Calculated properties

r2SCAN run on Zr₂Pt₂Zn (P4/mbm) finished: reflectance (450 nm) = 48 %, reflectance (550 nm) = 52 %, reflectance (633 nm) = 50 %, reflectance (650 nm) = 52 %
r2SCAN run on Rb₃Cm(PO₄)₂ (P-3m1) finished: mean Bader charge (Rb) = 0.88 e, mean Bader charge (Cm) = 2.24 e, mean Bader charge (P) = 3.86 e, mean Bader charge (O) = -1.57 e